Simulation summary

the Ir monomer at an A step (square microfacet) on Pt(111) was studied in transition-state theory on r2SCAN+rVV10 with PBEsol's prefactor (remark: this method missed its lab check on barriers; functionals disagree on its spin; the slab's magnetism may be an artefact; the prefactor is assumed, and may be tenfold off; only a scale, as the barrier is under 3 kT), where its exchange-mediated step-descent rate per path, 400 °C equals 3e+11 s⁻¹.
isolated Ti(ads) at step B (triangular microfacet) of Hf(0001) was studied in transition-state theory on r2SCAN+rVV10 with PBEsol's prefactor (remark: this method missed its lab check on barriers; functionals disagree on its spin; the slab's magnetism may be an artefact; the prefactor is assumed, and may be tenfold off), where its exchange-mediated step-descent rate per path, 25 °C equals 8900 s⁻¹, its exchange-mediated step-descent rate per path, 100 °C equals 430000 s⁻¹, its exchange-mediated step-descent rate per path, 250 °C equals 3.7e+07 s⁻¹ and its exchange-mediated step-descent rate per path, 400 °C equals 4.3e+08 s⁻¹.